LDA run on ZnIn2GeO6 [R3] (remark: doubtful: it includes the strain energy of another functional's geometry) finished: E_f = -1.87 eV/atom
r2SCAN+D4 run on GaB3N2P2 [Imm2] (remark: doubtful: it includes the strain energy of another functional's geometry) finished: E_f = -0.18 eV/atom
r2SCAN run on Mg2B3 [C2/m] finished: E_f = 0.55 eV/atom
vdW-DF-cx run on Zn2SiO4 [P-3m1] (remark: doubtful: it includes the strain energy of another functional's geometry) finished: E_f = -2.05 eV/atom; vs measured: Zn2SiO4 (R-3): formation enthalpy = -1636.7 kJ/mol (298 K)
PBEsol run on MoTiSiGe3 [C2] finished: E_f = -0.40 eV/atom
LDA run on Na2ScInI4Br2 [P-1] finished: E_f = -1.52 eV/atom
HSE06 run on Ti2RhCuAl2 [P-6m2] finished: E_f = -0.59 eV/atom
MACE-MPA-0 (machine-learned potential) run on Ir2ZnGe [Fm-3m] finished: E_f = -0.17 eV/atom
SOGGA11 run on SrAlZn2Ga [Imm2] finished: E_f = -0.38 eV/atom
AM05 run on HfTiN2 [I41/amd] finished: E_f = -2.05 eV/atom
PET-OMAD-S (machine-learned potential) run on K2SCl4IBr [I4] finished: E_f = -0.98 eV/atom
PBEsol run on BaSrGe2O6 [Fm-3m] finished: E_f = -2.26 eV/atom